DFT results

With DFT-HSE06, we obtain for Ba4Mg3Li (space group P4/mmm) a B0 of 14 GPa.
Calculations on HfNb2Si2C5 (space group R3m) with PET-OMAD-S (machine-learned potential) yield a B0 of 185 GPa.
Calculations on GaAlCoY (space group Cmc2_1, orthorhombic) with DFT-r2SCAN yield a B0 of 98 GPa.
With MACE-MPA-0 (machine-learned potential), we obtain for TiIrGe (space group P-6m2) a B0 of 200 GPa.
Calculations on CaAg2Al (space group P63/mmc) with PET-OMAD-S (machine-learned potential) yield a B0 of 57 GPa.
With Stillinger-Weber (force field), we obtain for HgCd4S5 (space group I-4) a B0 of 62 GPa.
Calculations on CuRh (space group I4_1/amd, tetragonal) with optPBE-vdW yield a B0 of 185 GPa.
With DFT-PBEsol, we obtain for CoLa2MnO6 (space group R-3) a B0 of 180 GPa.
With MACE-MPA-0 (machine-learned potential), we obtain for AgCo3Rh (space group R3m, rhombohedral) a B0 of 171 GPa.
With DFT-HSE06, we obtain for NiIr2 (space group Cmcm, orthorhombic) a B0 of 335 GPa.
With DFT-PBEsol, we obtain for NiBa2O3F (space group P4/nmm, tetragonal) a B0 of 97 GPa.
Calculations on Hg4MgS2Se3 (space group R3m, rhombohedral) with PET-OMat-S (machine-learned potential) yield a B0 of 44 GPa.
When KCl (Fm-3m) is measured, the bulk modulus is 18.2 GPa (298 K, adiabatic). Calculations on sylvite (potassium chloride) with DFT-r2SCAN yield a B0 of 20 GPa.
Calculations on RbInBiH (space group P3m1) with rev-vdW-DF2 yield a B0 of 19 GPa.
Calculations on Bi2LaO4I (space group P4/mmm, tetragonal) with BEEF-vdW yield a B0 of 58 GPa.
Calculations on Hf4C3 (space group R-3m, rhombohedral) with DFT-PBEsol yield a B0 of 185 GPa.
With HSE12s, we obtain for In3ZnAu2 (space group Pn-3m, cubic) a B0 of 75 GPa.
With DFT-r2SCAN, we obtain for CoNiMo2 (space group P4/mmm, tetragonal) (remark: doubtful) a B0 of 266 GPa.
With SevenNet-l3i5 (machine-learned potential), we obtain for AuNi2Ta2 (space group P4/mbm, tetragonal) a B0 of 210 GPa.
Calculations on cubic rubidium cadmium chloride (space group Pm-3m, cubic) with DFT-r2SCAN yield a B0 of 36 GPa.
Calculations on Ta3W2CN4 (space group P3m1) (on the lattice of Ta3Zr2CN4) with DFT-PBEsol yield a B0 of 266 GPa.
With SevenNet-l3i5 (machine-learned potential), we obtain for Fe6VTi5 (space group Immm, orthorhombic) a B0 of 204 GPa.
Calculations on MgScPdNi (space group F-43m) with DFT-r2SCAN yield a B0 of 110 GPa.
With MACE-MPA-0 (machine-learned potential), we obtain for Hf3MgN4 (space group I4/mmm, tetragonal) a B0 of 235 GPa.
Calculations on AgK2Cl (space group Cmcm, orthorhombic) with DFT-PBEsol yield a B0 of 14 GPa.
Calculations on Pb6STe5 (space group C2/m, monoclinic) with MACE-MPA-0 (machine-learned potential) yield a B0 of 39 GPa.
Calculations on InAl5As3Bi3 (space group P3m1, trigonal) with DFT-PBEsol yield a B0 of 52 GPa.
Calculations on Sn3PtSr (space group I4mm, tetragonal) with PET-OMat-S (machine-learned potential) yield a B0 of 62 GPa.
With SevenNet-l3i5 (machine-learned potential), we obtain for AlCu2Ca (space group R-3m, rhombohedral) a B0 of 57 GPa.
With DFT-PBEsol, we obtain for Ni3CoTi4 (space group P-1, triclinic) (ordering with P-1 symmetry, 50% of pairs unlike) a B0 of 162 GPa.
Calculations on Al5Ti4Ir (space group P4/mmm, tetragonal) with DFT-r2SCAN yield a B0 of 134 GPa.
With PET-OMat-S (machine-learned potential), we obtain for L12 TiNi3 (space group Pm-3m) a B0 of 194 GPa.